Q: What does PBEsol on HSE06 geometries give for the Be-Hf pair (BeGa–HfGa) in monoclinic gallium(III) oxide (charge +1, spin 1/2, on the Ga site with 4 O at a mean 1.84 Å and the Ga site with 6 O at a mean 2.00 Å, about C1 symmetry, nucleus: Ga with 6 O at 1.91 to 2.11 Å, 2.11 Å from the atom with the most spin)?
A: The ⁶⁹Ga quadrupole coupling constant is 18.4 MHz and the Voronoi spin population of the atom is -0.006 electrons.

Q: What does HSE06 on r2SCAN geometries give for an In atom (bonded to 5 O at 2.07 to 2.39 Å) in amorphous In-Ga mixed oxide with a molar In-to-Ga ratio of 1:2 (defect-free, quenched sample 4) (remark: such values missed their lab check, which had only other elements; a learned potential made the glass; the sign means little, as η is near 1)?
A: The quadrupole coupling constant C_Q of ¹¹⁵In is 138 MHz.

Q: What does r2SCAN + one-dimensional multiphonon theory with HSE06 coupling give for an O interstitial (O<sub>i</sub>) in ferroelectric orthorhombic hafnia (net spin 1 μB at charge +1 and 0 μB at charge 0) (remark: one charge is never the lowest (negative U); from an extrapolated curve; such values missed their lab check badly, and real capture can be far faster)?
A: The σ<sub>p</sub> (direct multiphonon, 300 K, q = 0) is 4.9e-18 cm².

Q: What does r2SCAN+rVV10//rev-vdW-DF2 give for adsorbed C<sub>6</sub>H<sub>6</sub> on tetragonal WSi<sub>2</sub>(112) (Si termination, Si precoverage 14.5 nm⁻²) (1.24 nm² cell) (remark: the same calculation in rev-vdW-DF2 missed its lab check on clean surfaces; the layer rearranges into a lower form than its reference; an adsorbed state may be short-lived; the search may have missed a lower arrangement of the layer)?
A: The adsorption energy E<sub>ads</sub> (negative = bound) is -1.14 eV and the ΔE<sub>ads</sub> relative to the clean surface (positive = weaker adsorption) is -0.02 eV.

Task: estimate the ωB97M-V/SMD//B3LYP-D4 result for the aqueous cleavage of the Sn-O bond of Sn(OH)3-OIn(OH)2(H2O) (a cluster model of an oxide of In, Ga, Zn or Sn, such as IGZO or ITO) by water (3 further explicit waters, in pure water, hydrolysis) (remark: this method missed its lab check; includes the metal's uptake of water; the metal may hold too few waters; forms with a further bridge, which can be much lower, were left out).
Answer: transition-state Gibbs energy with respect to the separated reactants (Sn–O scission, 25 °C) -52.3 kJ/mol and free energy of the product complex with respect to the isolated reactants at 25 °C -65.1 kJ/mol

Task: estimate the HSE06 ΔSCF on r2SCAN+rVV10 geometries result for a C atom (in CO2; bonded to 2 O, and to Si of the surface) of reacted CO2 (inserted into a surface Si-Si bond) on Si(100)-(2×1) with every dimer capped by one NH<sub>2</sub> and one H, the NH<sub>2</sub> groups aligned on one side of the row (coverage 0.85 per nm²) (remark: not checked against measurements; other products may be lower; less sure, as electrons probably drifted into a level that the hole pulls down).
Answer: XPS chemical shift of C 1s vs. C bonded to 2 O in CO<sub>2</sub>(g) -6.06 eV

Task: estimate the LAK with a full core hole on r2SCAN geometries result for an O atom (neighbours Ga at 1.87 Å (which has 4 O), Ga at 1.95 Å (4 O), Zn at 2.07 Å (4 O), Zn at 2.16 Å (4 O); 2.89 Å from the defect) at an O vacancy (charge +2; the missing O was bonded to 3 Zn; nearest metals Zn at 2.1 Å, Zn at 2.7 Å, Zn at 2.7 Å, Ga at 3.2 Å and Zn at 3.3 Å) in amorphous Ga-Zn mixed oxide with a molar Ga-to-Zn ratio of 1:2 (1 eV broadening, energy scale calibrated to ZnO's measured peak) (remark: such values missed their lab check; a learned potential made the glass; includes a lasting rearrangement of the glass).
Answer: O K-edge XANES onset energy at σ = 0.25 Mb 532.49 eV, O K-edge absorption centroid position in the 528–548 eV window 538.71 eV, position of the 1st of 3 absorption peaks at the O K edge 534.7 eV, hν at the 2nd of 3 O K-edge absorption maxima 539.2 eV and O K-edge XAS peak energy E<sub>peak</sub> (3rd of 3) 546.6 eV

Task: estimate the r2SCAN ΔSCF on r2SCAN+rVV10 geometries result for a C atom (in C4H12N2Ti; bonded to 3 H and N; C-N 1.46 Å; one of 3 alike) of the adsorbed product of the step Ti(NMe2)3* → Ti(NMe2)2* + NMe2* (earlier: Ti(NMe2)4 dissociates at its bond to NMe2) on clean (110) surface of molybdenum (coverage 0.89 per nm²) (remark: its lab check passed, but had no case like this; the product may have lower forms).
Answer: C 1s BE (vs. E<sub>F</sub>, one-point calibration to experiment) 285.55 eV

Task: estimate the LAK on r2SCAN geometries result for an O atom (neighbours Zn at 1.99 Å (which has 3 O), Zn at 2.01 Å (4 O), In at 2.14 Å (5 O), In at 2.19 Å (6 O); 3.48 Å from the defect) at an O vacancy (charge +2; the missing O was bonded to 2 In and 1 Zn; nearest metals In at 2.1 Å, Zn at 2.2 Å, In at 2.3 Å, Zn at 2.6 Å and Zn at 3.2 Å) in amorphous In-Zn mixed oxide with a molar In-to-Zn ratio of 1:2 (remark: such values missed their lab check; a learned potential made the glass).
Answer: oxygen-17 quadrupolar coupling C_Q -3.00 MHz and quadrupolar asymmetry parameter η<sub>Q</sub> 0.80

Task: estimate the PBEsol on rescaled r2SCAN geometries result for the substitutional-interstitial Si-O pair (Si on the Ru site) in ruthenium metal [P6<sub>3</sub>/mmc] (96-site supercell, 1.67 Å apart, sharing no host neighbours, O beside 3 Ru) (remark: not checked against measurements).
Answer: E<sub>b</sub> (positive if bound) 1.329 eV

Q: What does ωB97M-V/SMD//B3LYP-D4 give for the third intermediate in the aqueous cleavage of the Ga-O bond of Ga(OH)2(H2O)-OSi(OH)3 (a cluster model of a silicate of Ga) by H2O2 (keeping its O-O bond) (3 further explicit waters, etchant at 1 mol/L, a path on which the metal first binds the new group; at this point: with the bond whole and a new group other than water on the metal)?
A: The WBI of the Ga–O bond to the leaving group is 0.33, the partial charge on the central Ga from IAO population analysis is 1.33 e and the IAO partial charge of the leaving oxygen atom is -0.85 e.

Task: estimate the r2SCAN with HSE06 band edges result for interstitial Ag in InAl3P4 [P-43m] (an ordered alloy) (remark: a lower state may be missing).
Answer: highest thermodynamically stable charge state 1 e and lowest value of q among the stable charge states 0.00 e

Task: estimate the RPBE at r2SCAN's lattice result for Zr on Al's site next to interstitial N in wurtzite AlN [P63mc] (charge -2, Cs symmetry).
Answer: N–Al separation averaged over 3 neighbours of the defect's nitrogen atom (72-site supercell, single-k-point sampling) 1.985 Å

Task: estimate the r2SCAN result for an O atom (bonded to 1 In and 2 Ga; 2.40 Å from the defect) at an O vacancy (charge +2; the missing O was bonded to 1 In and 2 Ga; nearest metals Ga at 1.7 Å, Ga at 1.8 Å, In at 2.1 Å, Ga at 2.9 Å and Ga at 3.2 Å) in amorphous In-Ga mixed oxide with a molar In-to-Ga ratio of 1:1 (remark: not checked against measurements; a learned potential made the glass; includes a lasting rearrangement of the glass; without the cell's charged background, about 0.2 eV higher per unit of positive charge; with the core hole its sign may differ).
Answer: O 1s XPS binding energy shift (initial-state approximation) referenced to the mean of all O sites in the defect-free film -0.24 eV and initial-state O 1s core-level binding energy shift relative to the same atom in the defect-free structure 0.10 eV

Q: What does HSE06 at r2SCAN's lattice give for the P-vacancy pair (PSi–VZr) in zircon (ZrSiO<sub>4</sub>) (charge -1, C1 symmetry, local vibrational mode: the 3rd highest of 3 found about its light atoms, in a phonon gap) (remark: its lab check passed, but had no case like this)?
A: The harmonic frequency ω is 732 1/cm.

Task: estimate the r2SCAN+rVV10 on rev-vdW-DF2 geometries result for an ordered monolayer of the carboxylic acid C8H8O2 (R-COOH → RCOO* + H*, R = benzyl, H* on a surface anion) on bare (101)-oriented anatase TiO<sub>2</sub> substrate (remark: not checked against measurements; a small difference, which magnifies errors).
Answer: ΔE per added molecule (2.58 → 3.45 molecules/nm², ΔE < 0 favorable) -1.8 eV and ΔE per added molecule (3.45 → 5.17 molecules/nm², ΔE < 0 favorable) -0.9 eV